First-principles data

formula, space group, method, result
ScIn3S6, P-31c, "a learned potential, Reuss's bound at 300 K, on a structure that the potential relaxed and DFT didn't", Reuss bulk modulus at 300 K by a learned potential 12.1 GPa
rhombohedral AlSn3Sr2, "R3m, no. 160", DFT (r2SCAN), theoretical band gap 0.00 eV